First-principles data

## Al2GeSiO7 (Cm)
GGA-PBEsol results
V/N: 10.5 Å3/atom

## GaAl4P5 (Cm)
GGA-PBE results
V/N: 20.9 Å3/atom